Q: What does B2GP-PLYP-D3(BJ)//ωB97X-D3(BJ) give for the gas-phase dissociative ionization e⁻ + Hf(OiPr)4 → Hf(OiPr)3 + OiPr⁺ (rearranged) + 2 e⁻ (remark: not checked against measurements)?
A: The thermochemical threshold energy at 0 K is 10.89 eV.

Task: estimate the r2SCAN-D4//ωB97X-D3(BJ) result for the gas-phase dissociative electron attachment e⁻ + InMe(OtBu) → In(OtBu) + CH3⁻ (remark: not checked against measurements).
Answer: thermochemical threshold energy at 0 K 0.79 eV

Task: estimate the ωB97M-V//ωB97X-D3(BJ) result for the gas-phase electron-impact dissociative ionization GeClBr3 + e⁻ → Cl⁺ + GeBr3 + 2e⁻ (remark: not checked against measurements).
Answer: thermochemical threshold energy at 0 K 16.62 eV

Task: estimate the PBE0-D3(BJ)//ωB97X-D3(BJ) result for the gas-phase dissociative electron attachment e⁻ + AlCl2(OCH2CF3) → AlCl(OCH2CF3) + Cl⁻ (remark: not checked against measurements).
Answer: thermochemical threshold energy at 0 K 1.44 eV

Task: estimate the B2GP-PLYP-D3(BJ)//ωB97X-D3(BJ) result for the gas-phase dissociative ionization e⁻ + BCl2(dmae) → BCl(dmae)⁺ + Cl + 2 e⁻ (dmae: 2-dimethylaminoethoxo) (remark: not checked against measurements).
Answer: thermochemical threshold energy at 0 K 9.31 eV

Q: What does PBE0-D3(BJ)//ωB97X-D3(BJ) give for the gas-phase dissociative ionization e⁻ + CHBrI → CBrI⁺ + H + 2 e⁻ (remark: not checked against measurements)?
A: The thermochemical threshold energy at 0 K is 12.18 eV.

Task: estimate the r2SCAN-D4//ωB97X-D3(BJ) result for the gas-phase ion-pair formation e⁻ + ZnH(SMe) → Zn(SMe)⁺ + H⁻ + e⁻ (remark: not checked against measurements).
Answer: thermochemical threshold energy at 0 K 10.47 eV

Q: What does CCSD(T)//ωB97X-D3(BJ) give for dissociative ionization of gaseous AsN by electron impact to give As + N⁺ + 2 e⁻ (parent molecule: arsenic mononitride)?
A: The thermochemical threshold energy at 0 K is 19.25 eV.

Q: What does r2SCAN-D4//ωB97X-D3(BJ) give for the gas-phase dissociative ionization e⁻ + Si(vinyl)F → SiF⁺ + C2H3 + 2 e⁻ (remark: not checked against measurements)?
A: The thermochemical threshold energy at 0 K is 11.00 eV.

Q: What does r2SCAN-D4//ωB97X-D3(BJ) give for the gas-phase dissociative ionization e⁻ + NbCl4(NHMe) → NbCl3(NHMe) + Cl⁺ + 2 e⁻ (remark: not checked against measurements)?
A: The thermochemical threshold energy at 0 K is 16.26 eV.

Task: estimate the B2GP-PLYP-D3(BJ)//ωB97X-D3(BJ) result for the gas-phase dissociative ionization e⁻ + SeEtCl → SeEt + Cl⁺ + 2 e⁻ (remark: not checked against measurements).
Answer: thermochemical threshold energy at 0 K 15.49 eV

Task: estimate the ωB97M-V//ωB97X-D3(BJ) result for the electron-impact fragmentation of IrOBr4 gas into the cation IrOBr3⁺ and the atomic anion Br⁻ (remark: not checked against measurements).
Answer: thermochemical threshold energy at 0 K 7.19 eV

Task: estimate the PBE0-D3(BJ)//ωB97X-D3(BJ) result for the gas-phase electron-impact dissociative ionization TaCl4 + e⁻ → Cl⁺ + TaCl3 + 2e⁻ (remark: not checked against measurements; a ground state's spin is unsure).
Answer: thermochemical threshold energy at 0 K 17.38 eV

Task: estimate the ωB97M-V//ωB97X-D3(BJ) result for the gas-phase ion-pair formation e⁻ + GaH(OMe)2 → GaH(OMe)⁺ + OCH3⁻ + e⁻ (remark: not checked against measurements).
Answer: thermochemical threshold energy at 0 K 9.40 eV

Q: What does ωB97M-V//ωB97X-D3(BJ) give for the gas-phase DEA reaction SeH(NH2) + e⁻ → Se(NH2) + H⁻ (remark: not checked against measurements)?
A: The thermochemical threshold energy at 0 K is 2.01 eV.

Task: estimate the B2GP-PLYP-D3(BJ)//ωB97X-D3(BJ) result for the gas-phase electron-impact dissociative ionization LaI2 + e⁻ → I⁺ + LaI + 2e⁻ (remark: not checked against measurements; includes a large, rough spin-orbit shift; a ground state's spin is unsure).
Answer: thermochemical threshold energy at 0 K 14.24 eV